First-principles data

compound	symmetry	case	functional	remark	result
alpha-quartz SiO2	-	vacancy–Hf defect pair (V_O–Hf_Si), N↑ − N↓ equivalent to 1 μB at q = +1 and 0 μB at q = 0	DD-r2SCAN	one charge is never the lowest (negative U); such values missed their lab check	emission width at 0 K (electron capture at charge +1) 0.71 eV; emission width at 0 K (hole capture at charge 0) 0.69 eV
Si	-	H–Fe defect pair (H_i–Fe_i), total magnetic moment 2 μB for q = +1 and 3 μB for q = 0, metastable configuration at q = +1	HISS	such values missed their lab check	emission width at 0 K (electron capture at charge +1) 0.12 eV; emission width at 0 K (hole capture at charge 0) 0.11 eV
4H-SiC	-	substitutional Ir on the Si site, at the h site of Si, total magnetic moment 0 μ_B for q = +1 and 1 μ_B for q = 0	r2SCAN	such values missed their lab check	emission width at 0 K (electron capture at charge +1) 0.36 eV; emission width at 0 K (hole capture at charge 0) 0.36 eV
diamond-cubic Ge	Fd-3m	C on Ge's site next to interstitial H, net spin 1 μB at charge 0 and 0 μB at charge -1, in a metastable form at charge -1	HSE06	such values missed their lab check	emission width at 0 K (hole capture at charge -1) 0.15 eV
monoclinic HfO2	-	H–C defect pair (H_i–C_O), on O bonded to 4 Hf at 2.20 Å on average, magnetization 1 μB per cell at charge -2 and 0 μB per cell at charge -3	DD-r2SCAN	one charge is never the lowest (negative U); the pair isn't bound at some charges; the host also self-traps holes; such values missed their lab check	emission width at 0 K (hole capture at charge -3) 0.50 eV
InP	-	substitutional Ir on the In site, N↑ − N↓ equivalent to 1 μB at q = +1 and 2 μB at q = 0	HISS	the spin is unsure; such values missed their lab check	emission width at 0 K (electron capture at charge +1) 0.15 eV; emission width at 0 K (hole capture at charge 0) 0.15 eV
β-Si3N4	No. 176	N interstitial, total magnetic moment 1 μB for q = 0 and 0 μB for q = -1, metastable configuration at q = -1	HISS	such values missed their lab check	emission width at 0 K (electron capture at charge 0) 0.72 eV; emission width at 0 K (hole capture at charge -1) 0.73 eV
wurtzite GaN	P63mc	Re on Ga's site, net spin 1 μB at charge +3 and 2 μB at charge +2	HSE06	such values missed their lab check	emission width at 0 K (electron capture at charge +3) 0.45 eV
baddeleyite (ZrO2)	-	substitutional Cr on the Zr site, N↑ − N↓ equivalent to 0 μB at q = +2 and 1 μB at q = +1	HISS	the same atoms are lower as another defect; the spin is unsure; a lower electronic state was found; such values missed their lab check	emission width at 0 K (electron capture at charge +2) 0.55 eV
zinc-blende SiGe	F-43m	Ga on Si's site next to a vacancy of Si, an ordered alloy, net spin 1 μB at charge 0 and 0 μB at charge -1	r2SCAN	the same atoms are lower as another defect; the spin is unsure; may be a broken-symmetry spin state; such values missed their lab check	emission width at 0 K (electron capture at charge 0) 0.04 eV; emission width at 0 K (hole capture at charge -1) 0.04 eV
β-Ga2O3	-	substitutional N on the O site, on O bonded to 3 Ga at 1.87 Å on average, magnetization 1 μB per cell at charge 0 and 0 μB per cell at charge -1, not the lowest-energy form at charge -1	r2SCAN	the host also self-traps holes; such values missed their lab check	emission width at 0 K (hole capture at charge -1) 0.53 eV
α-Al2O3	R-3c	Cd on Al's site, net spin 1 μB at charge 0 and 0 μB at charge -1	HISS	such values missed their lab check	emission width at 0 K (electron capture at charge 0) 0.75 eV